DFT results

Compound  Symmetry  Case  Method  Remark  Result
Mg7CdO8  Cmmm  on the lattice of Mg7ZnO8  HSE  -  calculated smallest direct gap 5.625 eV
CN  Pnnm  (010) plane strained biaxially by -0.5%  HSE  -  calculated band gap 5.30 eV
YLuZr  P3m1  -  r²SCAN  -  lowest optical phonon at the zone centre (negative if imaginary) 39.66 cm⁻¹
bcc vanadium  -  -1.5% [111] uniaxial strain  TASK  doubtful: the average over energy may be far from the value at the Fermi level itself, and can even change the other way  density of states within about 0.2 eV of the Fermi level 1.592 states/eV per atom
TiTaAl4  Amm2  -  r²SCAN  -  lattice constant a 3.981 Å; lattice constant b 3.912 Å; lattice constant c 12.16 Å; density 5.903 g/cm³; mean distance to the nearest neighbour 2.715 Å
CsMgSbBr6  P312  at 1.5 GPa  HISS  without LO-TO splitting  highest zone-center phonon frequency 264 cm-1
CoWN2  P63mc  -  LDA  not the ground state  net magnetic moment 0.21 μB/atom
CuIn2SnBi  P3m1  -  SG4  -  density of states within about 0.2 eV of the Fermi level 0.513 states/eV per atom